| Compound | System | Theory | Remark | Initial-state O 1s core-level shift (CLS) from the mean O binding energy in the defect-free film [eV] | O 1s BE shift (initial state only, same atom, defective minus pristine) [eV] |
|---|---|---|---|---|---|
| amorphous oxide of In and Zn in the atomic ratio 1:3 | O atom (bonded to 1 In and 3 Zn; 3.42 Å from the defect) at an O vacancy holding one H (charge -1; as H on metal; the missing O was bonded to 1 In and 3 Zn; nearest metals In at 1.5 Å, Zn at 1.8 Å, Zn at 1.9 Å, Zn at 2.2 Å and In at 3.3 Å) | DFT (r2SCAN) | not checked against measurements; a learned potential made the glass; it may ionize in a larger cell; metals trap two of the electrons, and in HSE06 such forms are almost never as stable as charge +1; without the cell's charged background, about 0.2 eV higher per unit of positive charge; with the core hole its sign may differ | -0.11 | 0.04 |